Simulation summary

r2SCAN on HSE06 geometries predicts that the Hf–Li complex (HfAl–LiAl) in wurtzite aluminium nitride (charge 0, spin 1/2, about C1 symmetry, nucleus: Al with 4 N at 1.87 to 1.89 Å, 1.89 Å from the atom with the most spin, the lower in isotropic coupling's size of 2 such) (remark: the isotropic part lacks core polarization) has an isotropic component of the aluminum-27 hyperfine interaction of -27.6 MHz and a ²⁷Al anisotropic hyperfine constant b (A∥ = a + 2b) of 0.87 MHz.